## FeNi2B (space group #62)
r²SCAN results
iron 3d occupation number per atom: 6.6
centroid of the occupied Fe 3d PDOS (E_F = 0): -3.29 eV
nickel 3d occupation number per atom: 8.8
centroid of the occupied Ni 3d PDOS (E_F = 0): -2.46 eV
boron 2p occupation number per atom: 2.9
centroid of the occupied B 2p PDOS (E_F = 0): -4.87 eV

## Ba3IrZn (space group #11)
r2SCAN+rVV10 results
barium 5p occupation number per atom: 6.0
centroid of the occupied Ba 5p PDOS (E_F = 0): -14.09 eV
iridium 5d occupation number per atom: 8.8
centroid of the occupied Ir 5d PDOS (E_F = 0): -1.96 eV
zinc 3d occupation number per atom: 10
centroid of the occupied Zn 3d PDOS (E_F = 0): -7.31 eV

## La5Ni2Si (space group #140)
r²SCAN results
lanthanum 5d occupation number per atom: 2.3
centroid of the occupied La 5d PDOS (E_F = 0): -1.67 eV
lanthanum 4f occupation number per atom: 0.2
centroid of the occupied La 4f PDOS (E_F = 0): -1.32 eV
nickel 3d occupation number per atom: 8.8
centroid of the occupied Ni 3d PDOS (E_F = 0): -1.98 eV

## Pb7SeBr12 (space group #148)
r2SCAN+rVV10 results
lead 6s occupation number per atom: 2.0
centre of gravity of the occupied Pb 6s states with respect to the top of the valence band: -6.73 eV
lead 6p occupation number per atom: 1.4
selenium 4p occupation number per atom: 4.7
centre of gravity of the occupied Se 4p states with respect to the top of the valence band: -1.54 eV
bromine 4p occupation number per atom: 5.4

## Mn3Pd12Au (space group #123)
r²SCAN results
manganese 3d occupation number per atom: 5.4
centroid of the occupied Mn 3d PDOS (E_F = 0): -2.88 eV
palladium 4d occupation number per atom: 9.4
centroid of the occupied Pd 4d PDOS (E_F = 0): -2.59 eV
gold 5d occupation number per atom: 9.7
centroid of the occupied Au 5d PDOS (E_F = 0): -4.12 eV

## ScPt2Al (space group #47)
r²SCAN results
scandium 3d occupation number per atom: 1.8
centroid of the occupied Sc 3d PDOS (E_F = 0): -2.62 eV
platinum 5d occupation number per atom: 9.0
centroid of the occupied Pt 5d PDOS (E_F = 0): -4.09 eV
aluminum 3p occupation number per atom: 2.3
centroid of the occupied Al 3p PDOS (E_F = 0): -4.95 eV

## Ac2MgZrO6 (space group #14)
r²SCAN results
actinium 6d occupation number per atom: 1.1
centre of gravity of the occupied Ac 6d states with respect to the top of the valence band: -2.08 eV
actinium 5f occupation number per atom: 0.4
centre of gravity of the occupied Ac 5f states with respect to the top of the valence band: -1.55 eV
zirconium 4d occupation number per atom: 1.8
centre of gravity of the occupied Zr 4d states with respect to the top of the valence band: -2.53 eV

## Ti8FeAu3 (space group #123)
r²SCAN results
titanium 3d occupation number per atom: 2.9
centroid of the occupied Ti 3d PDOS (E_F = 0): -1.40 eV
iron 3d occupation number per atom: 7.0
centroid of the occupied Fe 3d PDOS (E_F = 0): -1.79 eV
gold 5d occupation number per atom: 9.6
centroid of the occupied Au 5d PDOS (E_F = 0): -5.37 eV

## AgZn2AlO4 (space group #121)
r²SCAN results
oxygen 2p occupation number per atom: 5.3
centre of gravity of the occupied O 2p states with respect to the top of the valence band: -3.63 eV

## Ba2Pt3RuO12 (space group #166)
r²SCAN results
oxygen 2p occupation number per atom: 4.9
centroid of the occupied O 2p PDOS (E_F = 0): -3.47 eV

## SrRu4As12 (space group #204)
r²SCAN results
ruthenium 4d occupation number per atom: 7.5
centroid of the occupied Ru 4d PDOS (E_F = 0): -1.87 eV
arsenic 4s occupation number per atom: 1.7
centroid of the occupied As 4s PDOS (E_F = 0): -10.65 eV
arsenic 4p occupation number per atom: 3.3
centroid of the occupied As 4p PDOS (E_F = 0): -3.11 eV

## C6H11Cl5OZr (space group #2)
r2SCAN+rVV10 results
zirconium 4d occupation number per atom: 2.0
centre of gravity of the occupied Zr 4d states with respect to the top of the valence band: -2.02 eV
hydrogen 1s occupation number per atom: 0.8
centre of gravity of the occupied H 1s states with respect to the top of the valence band: -3.72 eV
carbon 2p occupation number per atom: 2.9
centre of gravity of the occupied C 2p states with respect to the top of the valence band: -3.03 eV

## LaY2Te3 (space group #164)
r2SCAN+rVV10 results
lanthanum 5d occupation number per atom: 2.3
lanthanum 4f occupation number per atom: 0.2
centroid of the occupied La 4f PDOS (E_F = 0): -1.83 eV
yttrium 4d occupation number per atom: 2.2
tellurium 5s occupation number per atom: 1.6
centroid of the occupied Te 5s PDOS (E_F = 0): -12.74 eV

## Y12Cu6In (space group Im-3)
r²SCAN results
indium 5p occupation number per atom: 2.9
centroid of the occupied In 5p PDOS (E_F = 0): -1.59 eV

## K6Au2ICl3 (space group #12)
r2SCAN+rVV10 results
chlorine 3p occupation number per atom: 5.8
centre of gravity of the occupied Cl 3p states with respect to the top of the valence band: -2.28 eV

## Ag4BiF7 (space group #12)
r2SCAN+rVV10 results
silver 4d occupation number per atom: 9.9
centre of gravity of the occupied Ag 4d states with respect to the top of the valence band: -1.73 eV
bismuth 6s occupation number per atom: 1.8
centre of gravity of the occupied Bi 6s states with respect to the top of the valence band: -8.10 eV
bismuth 6p occupation number per atom: 1.0
centre of gravity of the occupied Bi 6p states with respect to the top of the valence band: -5.54 eV

## Ca2Ag3Ga4Al (space group #115)
r²SCAN results
silver 4d occupation number per atom: 9.7
centroid of the occupied Ag 4d PDOS (E_F = 0): -5.41 eV
gallium 4s occupation number per atom: 1.3
centroid of the occupied Ga 4s PDOS (E_F = 0): -6.30 eV
gallium 4p occupation number per atom: 2.6
centroid of the occupied Ga 4p PDOS (E_F = 0): -2.65 eV

## Li3Ho2BiSe6 (space group #12)
r²SCAN results
holmium 5d occupation number per atom: 1.8
bismuth 6s occupation number per atom: 2.0
centre of gravity of the occupied Bi 6s states with respect to the top of the valence band: -9.76 eV
bismuth 6p occupation number per atom: 2.2
selenium 4p occupation number per atom: 4.8
centre of gravity of the occupied Se 4p states with respect to the top of the valence band: -1.82 eV

## CsCuHgCl4 (space group #11)
r2SCAN+rVV10 results
chlorine 3p occupation number per atom: 5.6
centre of gravity of the occupied Cl 3p states with respect to the top of the valence band: -2.61 eV

## In4GaSn2 (space group #166)
r²SCAN results
indium 5s occupation number per atom: 1.2
centroid of the occupied In 5s PDOS (E_F = 0): -4.96 eV
indium 5p occupation number per atom: 1.7
centroid of the occupied In 5p PDOS (E_F = 0): -3.62 eV
gallium 4s occupation number per atom: 1.3
centroid of the occupied Ga 4s PDOS (E_F = 0): -5.64 eV

## Na3Tl(TeO3)2 (space group #147)
r²SCAN results
thallium 6s occupation number per atom: 1.9
centre of gravity of the occupied Tl 6s states with respect to the top of the valence band: -3.35 eV
thallium 6p occupation number per atom: 0.7
centre of gravity of the occupied Tl 6p states with respect to the top of the valence band: -2.62 eV
tellurium 5s occupation number per atom: 1.2
centre of gravity of the occupied Te 5s states with respect to the top of the valence band: -8.29 eV

## LaAs2 (space group #64)
r2SCAN+rVV10 results
lanthanum 5d occupation number per atom: 2.1
lanthanum 4f occupation number per atom: 0.2
centroid of the occupied La 4f PDOS (E_F = 0): -1.41 eV
arsenic 4s occupation number per atom: 1.6
centroid of the occupied As 4s PDOS (E_F = 0): -10.14 eV
arsenic 4p occupation number per atom: 3.5

## MnFeIr4Ga2 (space group #123)
r²SCAN results
gallium 4s occupation number per atom: 1.2
centroid of the occupied Ga 4s PDOS (E_F = 0): -8.11 eV
gallium 4p occupation number per atom: 2.5
centroid of the occupied Ga 4p PDOS (E_F = 0): -4.78 eV

## Ti4FeNi (space group #216)
r²SCAN results
titanium 3d occupation number per atom: 2.9
centroid of the occupied Ti 3d PDOS (E_F = 0): -1.62 eV
iron 3d occupation number per atom: 6.8
centroid of the occupied Fe 3d PDOS (E_F = 0): -2.39 eV
nickel 3d occupation number per atom: 8.8
centroid of the occupied Ni 3d PDOS (E_F = 0): -2.75 eV